Relaxed structures from a DFT study of the reaction N2H4 → NHNH2* + H* (dissociative adsorption) on bare rutile TiO2(110)

They can include metastable forms and reference structures, such as a clean host or a free molecule. Learned potentials proposed many of the starting structures, and made any amorphous part.

A slab (H16N2O78Ti36), relaxed in r2SCAN+rVV10 with the first 54 atoms held:
132
Lattice="10.9719 0 0 3.3121 10.4601 0 0 0 25" pbc="T T F"
H 0.693 0.504 6
H 3.074 2.247 6
H 5.455 3.991 6
H 7.835 5.734 6
H 10.216 7.477 6
H 12.597 9.221 6
H 6.201 1.511 6.433
O 2.484 1.582 6.391
O 4.865 3.325 6.391
H 8.581 3.255 6.433
H 10.962 4.998 6.433
O 7.245 5.068 6.391
H 2.371 6.741 6.433
O 9.626 6.812 6.391
H 4.751 8.485 6.433
O 12.007 8.555 6.391
H 7.132 10.228 6.433
O 3.415 10.299 6.391
O 6.676 0.872 7.001
O 9.057 2.615 7.001
O 11.438 4.358 7.001
O 2.846 6.102 7.001
O 5.227 7.845 7.001
O 7.608 9.588 7.001
Ti 0 0 8.27
Ti 5.486 0 8.27
O 9.032 0.152 8.27
O 4.321 1.591 8.27
Ti 2.381 1.743 8.27
Ti 7.867 1.743 8.27
O 11.413 1.895 8.27
O 6.701 3.335 8.27
Ti 4.761 3.487 8.27
Ti 10.247 3.487 8.27
O 2.821 3.639 8.27
O 9.082 5.078 8.27
Ti 1.656 5.23 8.27
Ti 7.142 5.23 8.27
O 5.202 5.382 8.27
O 11.463 6.821 8.27
Ti 4.037 6.973 8.27
Ti 9.523 6.973 8.27
O 7.583 7.125 8.27
O 2.871 8.565 8.27
Ti 6.417 8.717 8.27
Ti 11.903 8.717 8.27
O 9.963 8.869 8.27
O 5.252 10.308 8.27
O 6.676 0.872 9.538
O 9.057 2.615 9.538
O 11.438 4.358 9.538
O 2.846 6.102 9.538
O 5.227 7.845 9.538
O 7.608 9.588 9.538
O 2.401 1.731 10.305
O 4.786 3.479 10.302
O 7.175 5.226 10.309
O 9.531 6.953 10.309
O 11.919 8.702 10.302
O 3.332 10.448 10.305
O 8.638 0.688 11.54
Ti 1.221 0.848 11.464
O 11.026 2.434 11.541
Ti 3.615 2.604 11.451
O 2.44 4.182 11.54
Ti 6.01 4.358 11.472
O 4.808 5.927 11.549
Ti 8.366 6.072 11.535
Ti 10.709 7.806 11.472
O 9.572 9.416 11.549
Ti 13.11 9.554 11.45
O 4.744 1.036 11.552
O 7.124 2.767 11.562
O 9.505 4.511 11.583
O 11.887 6.255 11.561
O 7.19 7.674 11.571
O 3.283 8.001 11.552
O 5.669 9.75 11.553
Ti 6.697 0.856 11.678
Ti 9.084 2.583 11.673
Ti 11.468 4.335 11.668
Ti 2.866 6.083 11.678
Ti 5.249 7.823 11.669
Ti 7.63 9.571 11.674
O 2.397 1.737 12.846
O 4.773 3.472 12.843
O 7.132 5.208 12.836
O 9.563 6.983 12.836
O 11.921 8.719 12.843
O 3.324 10.453 12.846
O 6.695 0.856 13.54
O 9.089 2.546 13.522
O 11.504 4.315 13.518
O 2.866 6.086 13.538
O 5.201 7.855 13.518
O 7.617 9.626 13.522
Ti 2.403 1.728 14.635
Ti 4.789 3.462 14.63
Ti 11.909 8.72 14.629
Ti 3.322 10.453 14.634
O 9.097 5.073 14.729
Ti 7.136 5.266 14.699
Ti 9.565 6.914 14.699
O 7.603 7.106 14.74
O 9.084 0.112 14.992
O 4.304 1.607 14.984
Ti 7.874 1.743 15.009
O 11.461 1.843 14.983
O 6.676 3.356 14.964
Ti 10.277 3.466 14.955
O 2.866 3.578 14.991
Ti 1.69 5.203 15.006
O 5.229 5.322 14.96
O 11.472 6.857 14.952
Ti 4.038 6.975 15.006
O 2.862 8.601 14.983
Ti 6.421 8.714 14.958
O 10.024 8.822 14.972
O 5.24 10.336 14.974
Ti 8.824 10.436 15.008
O 6.692 0.861 16.083
O 9.042 2.69 16.072
O 11.404 4.387 16.062
O 2.863 6.091 16.084
O 5.291 7.796 16.063
O 7.654 9.494 16.073
N 7.866 5.542 16.917
N 8.844 6.618 16.919
H 8.371 4.662 17.045
H 8.34 7.496 17.061
H 7.21 5.664 17.685
H 9.506 6.488 17.681

A slab (H16N2O78Ti36), relaxed in r2SCAN+rVV10 with the first 54 atoms held:
132
Lattice="10.9719 0 0 3.3121 10.4601 0 0 0 25" pbc="T T F"
H 0.693 0.504 6
H 3.074 2.247 6
H 5.455 3.991 6
H 7.835 5.734 6
H 10.216 7.477 6
H 12.597 9.221 6
H 6.201 1.511 6.433
O 2.484 1.582 6.391
O 4.865 3.325 6.391
H 8.581 3.255 6.433
H 10.962 4.998 6.433
O 7.245 5.068 6.391
H 2.371 6.741 6.433
O 9.626 6.812 6.391
H 4.751 8.485 6.433
O 12.007 8.555 6.391
H 7.132 10.228 6.433
O 3.415 10.299 6.391
O 6.676 0.872 7.001
O 9.057 2.615 7.001
O 11.438 4.358 7.001
O 2.846 6.102 7.001
O 5.227 7.845 7.001
O 7.608 9.588 7.001
Ti 0 0 8.27
Ti 5.486 0 8.27
O 9.032 0.152 8.27
O 4.321 1.591 8.27
Ti 2.381 1.743 8.27
Ti 7.867 1.743 8.27
O 11.413 1.895 8.27
O 6.701 3.335 8.27
Ti 4.761 3.487 8.27
Ti 10.247 3.487 8.27
O 2.821 3.639 8.27
O 9.082 5.078 8.27
Ti 1.656 5.23 8.27
Ti 7.142 5.23 8.27
O 5.202 5.382 8.27
O 11.463 6.821 8.27
Ti 4.037 6.973 8.27
Ti 9.523 6.973 8.27
O 7.583 7.125 8.27
O 2.871 8.565 8.27
Ti 6.417 8.717 8.27
Ti 11.903 8.717 8.27
O 9.963 8.869 8.27
O 5.252 10.308 8.27
O 6.676 0.872 9.538
O 9.057 2.615 9.538
O 11.438 4.358 9.538
O 2.846 6.102 9.538
O 5.227 7.845 9.538
O 7.608 9.588 9.538
O 2.402 1.734 10.309
O 4.77 3.469 10.307
O 7.163 5.222 10.303
O 9.541 6.964 10.309
O 11.919 8.704 10.301
O 3.342 10.459 10.303
Ti 5.968 4.319 11.439
Ti 13.141 9.575 11.433
O 8.642 0.695 11.549
Ti 1.253 0.862 11.509
Ti 3.58 2.564 11.513
O 4.811 5.925 11.549
Ti 8.361 6.073 11.468
Ti 10.754 7.814 11.469
O 4.743 1.028 11.569
O 11.018 2.442 11.56
O 7.118 2.773 11.556
O 2.43 4.187 11.558
O 9.498 4.519 11.559
O 11.881 6.264 11.558
O 7.194 7.667 11.552
O 3.291 8.004 11.556
O 9.576 9.411 11.553
O 5.672 9.744 11.568
Ti 6.705 0.846 11.682
Ti 9.08 2.595 11.679
Ti 11.465 4.331 11.679
Ti 2.876 6.076 11.679
Ti 5.25 7.823 11.681
Ti 7.64 9.559 11.681
O 4.787 3.488 12.836
O 7.157 5.224 12.844
O 9.537 6.967 12.849
O 11.919 8.71 12.842
O 3.315 10.444 12.824
O 2.396 1.737 12.851
O 6.7 0.855 13.534
O 9.061 2.61 13.529
O 11.447 4.363 13.527
O 2.863 6.095 13.531
O 5.249 7.821 13.531
O 7.636 9.564 13.531
Ti 4.783 3.487 14.623
Ti 7.161 5.219 14.633
Ti 9.542 6.965 14.641
Ti 11.924 8.705 14.631
Ti 3.319 10.454 14.609
Ti 2.403 1.722 14.772
O 11.424 1.837 14.894
O 2.893 3.614 14.939
O 5.223 10.317 14.925
O 9.074 0.097 14.966
O 4.334 1.635 14.95
Ti 7.886 1.738 15.013
O 6.7 3.371 14.969
Ti 10.262 3.484 14.994
O 9.077 5.11 14.974
Ti 1.681 5.23 14.998
O 5.258 5.34 14.969
O 11.448 6.847 14.973
Ti 4.057 6.971 15.013
O 7.634 7.078 14.978
O 2.853 8.59 14.961
Ti 6.446 8.699 15
O 10.008 8.816 14.977
Ti 8.828 10.448 15.006
O 6.692 0.866 16.081
O 9.097 2.592 16.079
O 11.496 4.295 16.077
O 2.866 6.089 16.078
O 5.238 7.858 16.081
O 7.597 9.616 16.077
N 2.239 1.803 16.989
H 1.975 2.766 17.2
H 1.461 0.015 17.395
H 11.352 1.253 17.434
H 3.15 1.649 17.416
N 1.313 0.967 17.728

A slab (H16N2O78Ti36), relaxed in r2SCAN+rVV10 with the first 54 atoms held:
132
Lattice="10.9719 0 0 3.3121 10.4601 0 0 0 25" pbc="T T F"
H 0.693 0.504 6
H 3.074 2.247 6
H 5.455 3.991 6
H 7.835 5.734 6
H 10.216 7.477 6
H 12.597 9.221 6
H 6.201 1.511 6.433
O 2.484 1.582 6.391
O 4.865 3.325 6.391
H 8.581 3.255 6.433
H 10.962 4.998 6.433
O 7.245 5.068 6.391
H 2.371 6.741 6.433
O 9.626 6.812 6.391
H 4.751 8.485 6.433
O 12.007 8.555 6.391
H 7.132 10.228 6.433
O 3.415 10.299 6.391
O 6.676 0.872 7.001
O 9.057 2.615 7.001
O 11.438 4.358 7.001
O 2.846 6.102 7.001
O 5.227 7.845 7.001
O 7.608 9.588 7.001
Ti 0 0 8.27
Ti 5.486 0 8.27
O 9.032 0.152 8.27
O 4.321 1.591 8.27
Ti 2.381 1.743 8.27
Ti 7.867 1.743 8.27
O 11.413 1.895 8.27
O 6.701 3.335 8.27
Ti 4.761 3.487 8.27
Ti 10.247 3.487 8.27
O 2.821 3.639 8.27
O 9.082 5.078 8.27
Ti 1.656 5.23 8.27
Ti 7.142 5.23 8.27
O 5.202 5.382 8.27
O 11.463 6.821 8.27
Ti 4.037 6.973 8.27
Ti 9.523 6.973 8.27
O 7.583 7.125 8.27
O 2.871 8.565 8.27
Ti 6.417 8.717 8.27
Ti 11.903 8.717 8.27
O 9.963 8.869 8.27
O 5.252 10.308 8.27
O 6.676 0.872 9.538
O 9.057 2.615 9.538
O 11.438 4.358 9.538
O 2.846 6.102 9.538
O 5.227 7.845 9.538
O 7.608 9.588 9.538
O 2.4 1.733 10.311
O 4.769 3.467 10.305
O 7.165 5.221 10.301
O 9.542 6.963 10.309
O 11.92 8.703 10.301
O 3.344 10.458 10.305
Ti 5.943 4.351 11.433
Ti 13.121 9.606 11.433
O 8.643 0.697 11.544
Ti 1.229 0.901 11.517
Ti 3.549 2.6 11.515
O 4.81 5.925 11.544
Ti 8.336 6.106 11.468
O 7.194 7.666 11.548
Ti 10.724 7.855 11.467
O 9.576 9.411 11.549
O 4.744 1.028 11.57
O 11.02 2.441 11.557
O 7.12 2.774 11.559
O 2.43 4.186 11.557
O 9.498 4.519 11.562
O 11.88 6.263 11.563
O 3.29 8.004 11.56
O 5.672 9.742 11.57
Ti 6.685 0.873 11.679
Ti 9.064 2.615 11.676
Ti 11.442 4.364 11.681
Ti 2.853 6.103 11.681
Ti 5.234 7.845 11.676
Ti 7.614 9.591 11.681
O 4.786 3.491 12.829
O 7.154 5.227 12.842
O 9.536 6.969 12.848
O 11.916 8.713 12.843
O 3.313 10.448 12.829
O 2.397 1.736 12.857
O 6.703 0.855 13.531
O 9.069 2.607 13.53
O 11.446 4.358 13.53
O 2.859 6.094 13.532
O 5.245 7.822 13.529
O 7.635 9.564 13.529
Ti 4.791 3.476 14.614
Ti 7.154 5.225 14.63
Ti 9.535 6.969 14.64
Ti 11.916 8.709 14.63
Ti 3.326 10.438 14.613
Ti 2.382 1.753 14.791
O 4.343 1.637 14.925
O 11.433 1.834 14.943
O 2.887 3.612 14.946
O 5.213 10.309 14.921
O 9.071 0.096 14.97
Ti 7.884 1.727 15.012
O 6.698 3.37 14.959
Ti 10.245 3.485 14.992
O 9.071 5.112 14.97
Ti 1.668 5.232 15.005
O 5.254 5.337 14.968
O 11.445 6.849 14.971
Ti 4.054 6.959 15.011
O 7.631 7.081 14.976
O 2.851 8.588 14.957
Ti 6.427 8.701 14.995
O 10.002 8.818 14.976
Ti 8.816 10.451 15.001
O 6.684 0.867 16.078
O 9.082 2.6 16.078
O 11.475 4.309 16.079
O 2.861 6.087 16.079
O 5.239 7.844 16.076
O 7.582 9.628 16.078
N 2.549 1.627 17.001
H 2.9 0.691 17.212
H 3.29 2.25 17.312
H 1.009 2.756 17.536
H 0.738 1.172 17.696
N 1.427 1.894 17.888

A slab (H16N2O78Ti36), relaxed in r2SCAN+rVV10 with the first 54 atoms held:
132
Lattice="10.9719 0 0 3.3121 10.4601 0 0 0 25" pbc="T T F"
H 0.693 0.504 6
H 3.074 2.247 6
H 5.455 3.991 6
H 7.835 5.734 6
H 10.216 7.477 6
H 12.597 9.221 6
H 6.201 1.511 6.433
O 2.484 1.582 6.391
O 4.865 3.325 6.391
H 8.581 3.255 6.433
H 10.962 4.998 6.433
O 7.245 5.068 6.391
H 2.371 6.741 6.433
O 9.626 6.812 6.391
H 4.751 8.485 6.433
O 12.007 8.555 6.391
H 7.132 10.228 6.433
O 3.415 10.298 6.391
O 6.676 0.872 7.001
O 9.057 2.615 7.001
O 11.438 4.358 7.001
O 2.846 6.102 7.001
O 5.227 7.845 7.001
O 7.608 9.588 7.001
Ti 0 0 8.27
Ti 5.486 0 8.27
O 9.032 0.152 8.27
O 4.321 1.591 8.27
Ti 2.381 1.743 8.27
Ti 7.867 1.743 8.27
O 11.413 1.895 8.27
O 6.701 3.335 8.27
Ti 4.761 3.487 8.27
Ti 10.247 3.487 8.27
O 2.822 3.639 8.27
O 9.082 5.078 8.27
Ti 1.656 5.23 8.27
Ti 7.142 5.23 8.27
O 5.202 5.382 8.27
O 11.463 6.821 8.27
Ti 4.037 6.973 8.27
Ti 9.523 6.973 8.27
O 7.583 7.125 8.27
O 2.871 8.565 8.27
Ti 6.417 8.717 8.27
Ti 11.903 8.717 8.27
O 9.964 8.869 8.27
O 5.252 10.308 8.27
O 6.676 0.872 9.538
O 9.057 2.615 9.538
O 11.438 4.358 9.538
O 2.846 6.102 9.538
O 5.227 7.845 9.538
O 7.608 9.588 9.538
O 2.39 1.722 10.31
O 4.777 3.471 10.303
O 7.163 5.218 10.305
O 9.543 6.96 10.305
O 11.929 8.708 10.302
O 3.346 10.455 10.309
Ti 5.974 4.313 11.45
Ti 10.767 7.819 11.45
O 8.639 0.696 11.548
Ti 1.23 0.836 11.535
Ti 3.578 2.56 11.474
O 2.431 4.186 11.549
O 4.809 5.918 11.54
Ti 8.369 6.068 11.465
O 7.196 7.664 11.541
O 9.582 9.412 11.54
Ti 13.161 9.576 11.473
O 4.746 1.025 11.561
O 11.02 2.442 11.57
O 7.114 2.769 11.552
O 9.5 4.518 11.553
O 11.887 6.264 11.551
O 3.295 7.996 11.561
O 5.677 9.739 11.583
Ti 6.707 0.839 11.677
Ti 9.08 2.589 11.669
Ti 11.468 4.331 11.674
Ti 2.877 6.073 11.679
Ti 5.259 7.807 11.673
Ti 7.643 9.557 11.668
O 2.421 1.753 12.836
O 4.78 3.489 12.843
O 7.155 5.222 12.846
O 9.54 6.966 12.847
O 11.915 8.701 12.843
O 14.275 10.437 12.836
O 6.698 0.853 13.538
O 9.031 2.624 13.517
O 11.448 4.393 13.522
O 2.868 6.083 13.54
O 5.26 7.773 13.522
O 7.675 9.544 13.518
Ti 4.768 3.49 14.63
Ti 7.155 5.221 14.634
Ti 9.547 6.959 14.634
Ti 11.932 8.689 14.629
Ti 10.966 0.035 14.7
Ti 2.423 1.682 14.7
O 11.434 1.874 14.739
O 5.269 10.302 14.73
O 9.06 0.091 14.96
O 4.331 1.625 14.952
Ti 7.869 1.743 15.005
O 6.693 3.369 14.982
Ti 10.252 3.483 14.957
O 2.883 3.591 14.973
O 9.071 5.105 14.975
Ti 1.684 5.204 15.009
O 5.256 5.34 14.991
O 11.448 6.836 14.983
Ti 4.046 6.973 15.008
O 7.632 7.071 14.983
O 2.848 8.585 14.964
Ti 6.45 8.694 14.956
O 10.01 8.807 14.99
Ti 8.832 10.435 15.006
O 6.694 0.86 16.084
O 9.123 2.565 16.062
O 11.486 4.262 16.073
O 2.864 6.09 16.082
O 5.214 7.919 16.073
O 7.576 9.615 16.062
N 0.725 0.313 16.916
N 1.7 1.391 16.918
H 4.545 9.894 17.045
H 1.193 2.268 17.053
H 11.042 0.432 17.685
H 2.359 1.267 17.684

A slab (H16N2O78Ti36), relaxed in r2SCAN+rVV10 with the first 54 atoms held:
132
Lattice="10.9719 0 0 3.3121 10.4601 0 0 0 25" pbc="T T F"
H 0.693 0.504 6
H 3.074 2.247 6
H 5.455 3.991 6
H 7.835 5.734 6
H 10.216 7.477 6
H 12.597 9.221 6
H 6.201 1.511 6.433
O 2.484 1.582 6.391
O 4.865 3.325 6.391
H 8.581 3.255 6.433
H 10.962 4.998 6.433
O 7.245 5.068 6.391
H 2.371 6.741 6.433
O 9.626 6.812 6.391
H 4.751 8.485 6.433
O 12.007 8.555 6.391
H 7.132 10.228 6.433
O 3.415 10.298 6.391
O 6.676 0.872 7.001
O 9.057 2.615 7.001
O 11.438 4.358 7.001
O 2.846 6.102 7.001
O 5.227 7.845 7.001
O 7.608 9.588 7.001
Ti 0 0 8.27
Ti 5.486 0 8.27
O 9.032 0.152 8.27
O 4.321 1.591 8.27
Ti 2.381 1.743 8.27
Ti 7.867 1.743 8.27
O 11.413 1.895 8.27
O 6.701 3.335 8.27
Ti 4.761 3.487 8.27
Ti 10.247 3.487 8.27
O 2.822 3.639 8.27
O 9.082 5.078 8.27
Ti 1.656 5.23 8.27
Ti 7.142 5.23 8.27
O 5.202 5.382 8.27
O 11.463 6.821 8.27
Ti 4.037 6.973 8.27
Ti 9.523 6.973 8.27
O 7.583 7.125 8.27
O 2.871 8.565 8.27
Ti 6.417 8.717 8.27
Ti 11.903 8.717 8.27
O 9.964 8.869 8.27
O 5.252 10.308 8.27
O 6.676 0.872 9.538
O 9.057 2.615 9.538
O 11.438 4.358 9.538
O 2.846 6.102 9.538
O 5.227 7.845 9.538
O 7.608 9.588 9.538
O 2.404 1.728 10.298
O 4.793 3.482 10.298
O 7.18 5.23 10.313
O 9.523 6.948 10.304
O 11.919 8.696 10.296
O 3.334 10.442 10.302
Ti 3.62 2.633 11.429
Ti 13.092 9.555 11.447
O 8.635 0.684 11.523
Ti 1.21 0.865 11.462
O 4.753 1.037 11.546
O 11.031 2.435 11.524
O 2.435 4.183 11.526
Ti 6.039 4.39 11.513
O 4.802 5.933 11.547
Ti 10.672 7.798 11.456
O 9.57 9.424 11.537
Ti 6.69 0.858 11.608
O 7.125 2.758 11.561
Ti 11.453 4.356 11.593
O 9.518 4.504 11.583
Ti 8.327 6.08 11.612
O 11.889 6.245 11.554
O 7.187 7.684 11.576
O 3.283 7.995 11.554
O 5.67 9.748 11.555
Ti 9.079 2.589 11.681
Ti 2.868 6.086 11.675
Ti 5.239 7.832 11.663
Ti 7.616 9.587 11.667
O 2.397 1.735 12.84
O 4.757 3.479 12.839
O 7.134 5.213 12.838
O 9.57 6.993 12.826
O 11.922 8.714 12.839
O 3.32 10.454 12.841
O 6.713 0.85 13.531
O 9.105 2.52 13.514
O 11.514 4.303 13.506
O 2.866 6.076 13.544
O 5.195 7.85 13.523
O 7.623 9.64 13.523
Ti 2.399 1.718 14.625
Ti 4.766 3.473 14.622
Ti 11.91 8.684 14.622
Ti 3.32 10.454 14.629
O 9.125 5.058 14.664
Ti 9.501 6.938 14.729
O 7.619 7.127 14.701
Ti 10.362 3.535 14.831
Ti 7.808 1.639 14.908
O 6.669 3.307 14.935
Ti 7.164 5.179 14.898
Ti 6.428 8.68 14.949
O 9.08 0.115 14.991
O 4.3 1.605 14.973
O 11.444 1.848 14.966
O 2.859 3.577 14.987
Ti 1.711 5.24 15.005
O 5.235 5.305 14.988
O 11.477 6.855 14.953
Ti 4.055 6.978 15.005
O 2.863 8.597 14.98
O 10.019 8.823 14.968
O 5.233 10.333 14.962
Ti 8.778 10.415 15.003
O 11.399 4.383 16.036
O 6.689 0.854 16.065
O 9.03 2.7 16.108
O 2.873 6.094 16.093
O 5.292 7.796 16.066
O 7.635 9.508 16.073
H 8.604 3.37 16.671
N 7.771 5.5 16.777
N 8.857 6.451 16.866
H 8.525 7.325 17.276
H 7.086 5.709 17.5
H 9.598 6.069 17.453
